Simulation summary

[HSE06] KSnAs in P63mc: theoretical E_g^dir = 1.17 eV
[HSE06] rutile SnO₂ in P4₂/mnm, tetragonal: theoretical E_g^dir = 2.84 eV [expt.: band gap = 3.5 eV (rutile)]